crystal; case; functional; remark; initial-state Ga 1s core-level binding energy shift relative to the Ga average in the defect-free film [eV]; initial-state Ga 1s core-level binding energy shift relative to the same atom in the defect-free structure [eV]
amorphous In-Ga-Zn oxide (In:Ga:Zn = 1:3:6); "Ga atom (bonded to 4 O; 3.54 Å from the defect) at an O vacancy holding one H (charge -1; as H on metal; the missing O was bonded to 4 Zn; nearest metals Zn at 1.6 Å, Zn at 1.8 Å, Zn at 1.8 Å, Zn at 2.3 Å and Zn at 3.1 Å)"; r²SCAN; "not checked against measurements; a learned potential made the glass; metals trap two of the electrons, and in HSE06 such forms are almost never as stable as charge +1; without the cell's charged background, about 0.2 eV higher per unit of positive charge; with the core hole its sign may differ"; 0.07; -0.05
non-crystalline In-Ga oxide of metal composition In:Ga = 1:2; "Ga atom (bonded to 4 O; 3.90 Å from the defect) at interstitial H (charge +1; as a hydroxyl; nearest metals Ga at 2.4 Å, In at 2.8 Å, Ga at 2.8 Å, In at 3.0 Å and Ga at 3.1 Å)"; r²SCAN; "not checked against measurements; a learned potential made the glass; without the cell's charged background, about 0.2 eV higher per unit of positive charge; with the core hole its sign may differ"; -0.24; 0.12
amorphous InGaZnO_x (In/Ga/Zn molar ratio 10/1/1); "Ga atom (bonded to 5 O; 2.29 Å from the defect) at interstitial H (charge -1; as H on metal; nearest metals In at 1.8 Å, Ga at 2.3 Å, In at 2.9 Å, In at 2.9 Å and In at 3.7 Å)"; r²SCAN; "not checked against measurements; a learned potential made the glass; usually not the lowest form at this charge; without the cell's charged background, about 0.2 eV higher per unit of positive charge; with the core hole its sign may differ"; -0.15; -0.04
amorphous InGaZnO_x (In/Ga/Zn molar ratio 2/3/1); "Ga atom (neighbours O at 1.84, 1.84 and 1.85 Å; H at 1.62 Å; nearest metal Ga at 3.11 Å; 1.62 Å from the defect) at an O vacancy holding one H (charge +1; as H on metal; the missing O was bonded to 1 In and 2 Ga; nearest metals Ga at 1.8 Å, In at 2.2 Å, Ga at 2.5 Å, Ga at 3.4 Å and Ga at 3.8 Å)"; r²SCAN; "not checked against measurements; a learned potential made the glass; without the cell's charged background, about 0.2 eV higher per unit of positive charge; with the core hole its sign may differ"; -0.01; 0.20
amorphous InGaZnO_x (In/Ga/Zn molar ratio 2/1/2); "Ga atom (bonded to 4 O; 3.67 Å from the defect) at an O vacancy (charge 0; the missing O was bonded to 1 In, 1 Ga and 1 Zn; nearest metals Ga at 1.7 Å, Zn at 1.8 Å, Zn at 2.6 Å, In at 2.9 Å and Ga at 3.7 Å)"; r²SCAN; "not checked against measurements; a learned potential made the glass; with the core hole its sign may differ"; 0.02; -0.07
non-crystalline Ga-Zn oxide of metal composition Ga:Zn = 2:1; "Ga atom (bonded to 4 O; 3.75 Å from the defect) at an O vacancy holding two H (charge 0; as two H on metals; the missing O was bonded to 2 Ga and 1 Zn; nearest metals Ga at 1.7 Å, Zn at 1.8 Å, Ga at 2.1 Å, Ga at 3.0 Å and Ga at 3.3 Å)"; r²SCAN; "not checked against measurements; a learned potential made the glass; with the core hole its sign may differ"; -0.18; -0.09
amorphous InGaZnO_x (In/Ga/Zn molar ratio 1/4/1); "Ga atom (bonded to 4 O; 2.69 Å from the defect) at interstitial H (charge -1; as a hydroxyl; nearest metals Ga at 2.4 Å, Ga at 2.7 Å, In at 2.8 Å, In at 3.0 Å and Ga at 3.1 Å)"; r²SCAN; "not checked against measurements; a learned potential made the glass; metals trap two of the electrons, and in HSE06 such forms are almost never as stable as charge +1; without the cell's charged background, about 0.2 eV higher per unit of positive charge; with the core hole its sign may differ"; 0.10; 0.04
non-crystalline In-Ga oxide of metal composition In:Ga = 1:1; "Ga atom (with a share of the trapped electrons; neighbours O at 1.88, 1.88 and 1.94 Å; nearest metal In at 2.67 Å; 1.5 Å from the defect) at an O vacancy (charge 0; the missing O was bonded to 1 In and 2 Ga; nearest metals Ga at 1.5 Å, In at 1.6 Å, Ga at 2.6 Å, Ga at 3.3 Å and In at 3.4 Å)"; r²SCAN; "not checked against measurements; a learned potential made the glass; with the core hole its sign may differ"; 0.27; 0.33